GGA-PBEsol run on InBiPCl, two-dimensional crystal finished: mean 2D Young's modulus = 38.36 N/m
GGA-PBE run on Heusler Co2MnGa in Fm-3m, +1.5% uniaxial strain along [110] finished: mass per unit volume = 8.572 g/cc, mean NN distance = 2.470 angstrom, minimum distance from Ga to its nearest neighbors = 2.471 angstrom, maximum first-shell bond length around gallium = 2.490 angstrom, avg. transverse strain εT = -0.423 %
GGA-PBE run on 2H-WTe2 in P63/mmc finished: reciprocal of the direction-averaged inverse hole effective mass = 0.475 m₀
GGA-PBEsol run on hexagonal LaPt5 in P6/mmm, +0.8% uniaxial strain along [1-100] finished: calculated E_gap = 0.00 eV [expt.: unstrained LaPt5 (CaCu5 type, P6/mmm): band gap 0 eV (a metal, no gap)]